Within HSE06-D3(BJ)//r²SCAN+rVV10, the reaction SiCl2(g) → SiCl2* (addition to dangling bonds; one Si atom bonds to the bare site) at a bare Si atom on otherwise H-covered cubic SiC(001)-2×1 (3C polytype) (H bonded to a neighbouring Si, A = 1.52 nm² per cell) (remark: not checked against measurements) is found to have an adsorption energy before reaction (negative if bound) of -0.65 eV and a reaction energy (from the separated reactants to the product) of -2.08 eV.
Within r²SCAN, Sb substituting for Si at the coincidence interface of tetragonal MoSi2(110) with N-terminated wurtzite AlN(000-1) (one solute atom per 0.71 nm², matched at 4:9 surface cells, rotated by 0.1°, AlN strained by -2.8% and -3.1%) (remark: not checked against measurements; an idealized interface, with no sites tried inside the AlN) is found to have a segregation energy from a substitutional site in bulk MoSi2 (negative if bound) (most stable site) of -1.16 eV.
Al_4 on hydroxylated monoclinic HfO2(-111), terminal OH density 2.3 nm⁻², bridging OH density 2.3 nm⁻² (non-reacted adsorption configuration) was studied in PBEsol (remark: the same calculation in r2SCAN+rVV10 missed its lab check; the flat form isn't level), where its energy of the heaped or upright form less the flat-lying form equals -0.03 eV.
Within r²SCAN+rVV10, antipolar orthorhombic (Pbca) ZrO2 with Pr on 6.25% of the cation sites and compensating vacancies on 1.56% of the O sites (stress-free, one quasi-random Zr30Pr2O63 cell) is found to have a mean Bader charge of Pr of 2.21 e, a mean Bader charge of Zr of 2.68 e and a mean Bader charge of O of -1.35 e.
Within rev-vdW-DF2, the reaction Al(CH3)* → Al* + CH3* on Al/Ir-terminated IrAl(110) precovered with 9.8 Al per nm² (surface cell area 1.02 nm²) (remark: this method missed its lab check on clean surfaces' barriers; an adsorbed state may be short-lived; the search may have missed a lower arrangement of the layer) is found to have an activation barrier from the adsorbed reactant of 0.47 eV.
Within r²SCAN+rVV10, the band of the rock of CH3 bonded to Si (mixed with the antisymmetric Si-C stretch of CH3 bonded to Si; the 3rd highest in wavenumber of 3 such; 2 modes per cell) at the reacting site before the step O-SiMe3* + AlMe3 → O-AlMe2* + SiMe4 (earlier: SiMe3(NMe2) binds at O-H and loses NMe2 as HNMe2) on surface-hydroxylated α-Al2O3(0001) with bridge-bonded OH at an areal density of 15.3 nm⁻² (cell area 1.4 nm²) is found to have a share of the named motion in the band of 48 %.
An ordered monolayer of the alkyne C20H38 (R-C≡CH → RCC* + ½ H2, R = octadecyl) on adsorbate-free Ir(111) surface (areal density 4.49 nm⁻², 2-molecule supercell) was studied in BEEF-vdW on rev-vdW-DF2 geometries (remark: not checked against measurements), where its work function of the uncoated surface equals 5.72 eV.
Within r²SCAN-D4/SMD//B3LYP-D4, the aqueous oxidation of the Si-Si bond of SiF3-SiH3 (a cluster model of silicon) by H2SO5 (3 further explicit waters, etchant at 1 mol/L, its parts already together, multistep oxidation) (remark: this method missed its lab check; the change with temperature is unreliable) is found to have a log10 of the Eyring rate per bond in s⁻¹ (80 °C, 1 mol/L of preassociated etchant) of 4.3 and a log10 of the Eyring rate per bond in s⁻¹ (130 °C, 1 mol/L of preassociated etchant) of 4.2.
A free-standing (100) nanofilm (thickness 1.47 nm) of orthorhombic Cu3Al (Pmmn) (7 atomic planes thick, axes chosen so that a is shorter than b) was studied in RPBE on rescaled r²SCAN geometries, where its density of states at the Fermi level equals 0.375 states/(eV atom).
Gallium-site rhenium in β-Ga2O3 (Ga site surrounded by 6 O atoms averaging 2.00 Å away, m_tot(q = +4) = 0 μB, m_tot(q = +3) = 1 μB, q = +4 not in its ground-state configuration) was studied in r²SCAN (remark: one charge would lose its carrier to a band), where its mass-weighted displacement ΔQ between the charge states (+4/+3) equals 2.08 amu^½ Å and its largest displacement of an atom between the charge states (+4/+3) equals 0.14 Å.
the gas-phase dissociative ionization e⁻ + RhCp(vtms)(CO) → RhCp(CO) + SiMe3(vinyl)⁺ + 2 e⁻ (vtms: vinyltrimethylsilane) was studied in ωB97M-V//ωB97X-D3(BJ) (remark: not checked against measurements; a ground state's spin is unsure), where its thermochemical threshold energy at 0 K equals 11.06 eV.
The chlorine interstitial in tetragonal MgZnSe2 (P-4m2) (alloy with an ordered atomic arrangement) was studied in r²SCAN+rVV10 (remark: the guest may have taken a host atom's site), where its distance from the Cl atom to its nearest neighbour, Mg (charge +1) equals 2.48 Å.